Computed values

1. gaseous RuO2(OH), name: hydroxodioxoruthenium: binary-encounter-Bethe (BEB) theory on G0W0 levels//ωB97X-D3(BJ) (remark: not checked against measurements) peak total electron-impact ionisation cross-section 9.95 Å², electron energy at the ionization cross section maximum 93 eV
2. gaseous ScCl2, name: scandium dichloride: binary-encounter-Bethe (BEB) theory on G0W0 levels//ωB97X-D3(BJ) (remark: not checked against measurements) peak total electron-impact ionisation cross-section 11.3 Å², electron energy at the ionization cross section maximum 66 eV